Simulation summary

ZnGeO3 (C2/c) by r2SCAN meta-GGA -> electron–LO-phonon coupling constant α_e 1.47, electron polaron binding energy 90 meV, conduction-band polaron mass 0.39 m_e, hole Fröhlich parameter α_h 3.90, polaron binding energy for holes 246 meV, m_pol (holes) 5.1 m_e
monoclinic TaInBaO5 (C2/c) by r2SCAN meta-GGA -> electron–LO-phonon coupling constant α_e 2.36, electron polaron binding energy 143 meV, conduction-band polaron mass 0.76 m_e, hole Fröhlich parameter α_h 6.43, averaged LO-phonon energy E_LO 59 meV
orthorhombic Sn3Ba4O10 (Cmce) by r2SCAN meta-GGA -> electron–LO-phonon coupling constant α_e 2.67, electron polaron binding energy 117 meV, conduction-band polaron mass 0.68 m_e, averaged LO-phonon energy E_LO 42 meV
trigonal InSiO3 (P-31m) by r2SCAN meta-GGA -> electron–LO-phonon coupling constant α_e 1.37, electron polaron binding energy 107 meV, conduction-band polaron mass 0.49 m_e, hole Fröhlich parameter α_h 2.16, polaron binding energy for holes 176 meV, m_pol (holes) 1.3 m_e
tetragonal BiOSe (I4/mmm) by r2SCAN meta-GGA -> electron–LO-phonon coupling constant α_e 0.928, electron polaron binding energy 28 meV, conduction-band polaron mass 0.34 m_e, averaged LO-phonon energy E_LO 30 meV
orthorhombic AlBiBa2Se5 (Cmc21) by r²SCAN+rVV10 and r²SCAN -> electron–LO-phonon coupling constant α_e 2.03, electron polaron binding energy 39 meV, conduction-band polaron mass 0.74 m_e, hole Fröhlich parameter α_h 2.61, polaron binding energy for holes 51 meV, m_pol (holes) 1.6 m_e
orthorhombic Ga2Te2S (Imm2) by r²SCAN+rVV10 and r²SCAN -> electron–LO-phonon coupling constant α_e 0.498, electron polaron binding energy 13 meV, conduction-band polaron mass 0.34 m_e, hole Fröhlich parameter α_h 0.630, polaron binding energy for holes 18 meV, m_pol (holes) 0.58 m_e
triclinic Ag2SrGeSeS3 (P1) by r2SCAN meta-GGA -> electron–LO-phonon coupling constant α_e 1.16, electron polaron binding energy 24 meV, conduction-band polaron mass 0.31 m_e, hole Fröhlich parameter α_h 1.50, polaron binding energy for holes 32 meV, m_pol (holes) 0.56 m_e
rhombohedral AgSr3SbO6 (R-3c) by r2SCAN meta-GGA -> electron–LO-phonon coupling constant α_e 2.01, electron polaron binding energy 106 meV, conduction-band polaron mass 0.56 m_e, hole Fröhlich parameter α_h 8.18, averaged LO-phonon energy E_LO 51 meV
trigonal ZrCs2F6 (P-3m1) by r2SCAN meta-GGA -> electron–LO-phonon coupling constant α_e 16.3, hole Fröhlich parameter α_h 30.5, averaged LO-phonon energy E_LO 31 meV
hexagonal InScO3 (P63/mmc) by r2SCAN meta-GGA -> electron–LO-phonon coupling constant α_e 1.33, electron polaron binding energy 95 meV, conduction-band polaron mass 0.41 m_e, averaged LO-phonon energy E_LO 71 meV
monoclinic Er3LaS6 (P21/m) by r2SCAN meta-GGA -> electron–LO-phonon coupling constant α_e 1.57, electron polaron binding energy 60 meV, conduction-band polaron mass 0.95 m_e, hole Fröhlich parameter α_h 1.58, polaron binding energy for holes 60 meV, m_pol (holes) 0.89 m_e
tetragonal Ag2SO4 (I-42m) by r2SCAN meta-GGA -> electron–LO-phonon coupling constant α_e 3.96, electron polaron binding energy 107 meV, conduction-band polaron mass 1.2 m_e, hole Fröhlich parameter α_h 6.04, averaged LO-phonon energy E_LO 26 meV
Cs2LiAsO4 (Cmc21) by r2SCAN meta-GGA -> electron–LO-phonon coupling constant α_e 3.44, electron polaron binding energy 117 meV, conduction-band polaron mass 0.94 m_e, hole Fröhlich parameter α_h 15.5, averaged LO-phonon energy E_LO 32 meV
laurionite-type PbOHBr by r2SCAN meta-GGA -> electron–LO-phonon coupling constant α_e 4.09, electron polaron binding energy 96 meV, averaged LO-phonon energy E_LO 23 meV
hexagonal SrAs (P-62m) by r²SCAN+rVV10 and r²SCAN -> electron–LO-phonon coupling constant α_e 0.723, electron polaron binding energy 17 meV, conduction-band polaron mass 0.26 m_e, hole Fröhlich parameter α_h 0.956, polaron binding energy for holes 22 meV, m_pol (holes) 0.70 m_e